Calculated properties

Pb₂CGe (space group R3m, rhombohedral), +1.5% uniaxial strain along [0001]
functional: r2SCAN+rVV10
density of states within about 0.2 eV of the Fermi level: 0.242 states/eV per atom
mean Fermi velocity: 5.830 10⁵ m/s

Ti3NbCu2 (space group P4/mmm)
functional: GGA-PBEsol
formation energy: -0.02 eV/atom

MgAl₂SnO₆ (space group P3̄m1, trigonal), at 6 GPa
functional: r2SCANh
calculated smallest direct gap: 1.583 eV
median energy of the optical transitions: 12.31 eV

C4H9N (space group P21/c), +4.5% shear strain between [100] and [010]
functional: rVV10
remark: doubtful: the cell isn't fully relaxed
hole mass (harmonic mean over directions): 3.030 m_e
energy relative to the unstrained cell: 0.330 meV/atom
shear stress: 0.295 GPa

BaIr₂BAs (space group I4mm, tetragonal), +1.8% shear strain between [110] and [001]
functional: HSE
density of states within about 0.2 eV of the Fermi level: 0.213 states/eV per atom

BaNiSnGe₂ (space group I4mm, tetragonal)
functional: GGA-PBEsol
density: 7.135 g/cm³
mean distance to the nearest neighbour: 2.651 Å
lattice constant a: 4.568 Å
lattice constant c: 10.26 Å
mean distance from the Ba site to its 17 nearest neighbours: 3.466 Å

Cu₂PbGeS₂Se₂ (space group C2, monoclinic)
functional: TASK
mean electron effective mass: 1.48 m_e

Ni₂Mo₂AgCu₃ (space group P4mm, tetragonal)
functional: PET-OMat-S (machine-learned potential)
shear modulus (Hill average): 63.67 GPa
Young's modulus (Hill average): 169.0 GPa
elastic constant C11: 300.7 GPa
elastic constant C12: 87.24 GPa
elastic constant C13: 125.9 GPa
elastic constant C33: 200.1 GPa

YPtP (space group P6̄m2, hexagonal)
functional: PET-OMat-S (machine-learned potential)
bulk modulus: 124 GPa

Sc2FeGa4Sn2 (space group I4/mmm)
functional: OFR2
remark: doubtful
density of states within about 0.2 eV of the Fermi level: 0.255 states/eV per atom

Sn₃Cl₂Br₄ (space group P3̄m1, trigonal)
functional: rev-vdW-DF2
median energy of the optical transitions: 4.852 eV
hole mass (harmonic mean over directions): 1.478 m_e

C₄Te₆ (space group P2₁/c, monoclinic)
functional: PBEsol0
calculated smallest direct gap: 1.571 eV